Simulation summary

Within HSE06, technetium at the zirconium position in monoclinic zirconium dioxide (P21/c) (charge 0, spin 3/2, about C1 symmetry, nucleus: Zr with 7 O at 2.05 to 2.26 Å, 3.19 Å from the atom with the most spin) (remark: hardly checked against measurements for such a metal; the isotropic part lacks core polarization) is found to have a ⁹¹Zr anisotropic hyperfine coupling constant b (A∥ = a + 2b) of -0.60 MHz. Lanthanum at the hafnium position adjacent to magnesium at the hafnium position in HZO (Pc) (polar orthorhombic phase, Hf and Zr in alternate (001) planes, charge 0, spin 1/2, about C1 symmetry, nucleus: Zr with 7 O at 2.04 to 2.30 Å, 2.1 Å from the atom with the most spin) was studied in PBEsol on HSE06 geometries (remark: a lower, rearranged state exists; the isotropic part lacks core polarization), where its ⁹¹Zr anisotropic hyperfine coupling constant b (A∥ = a + 2b) equals 0.42 MHz.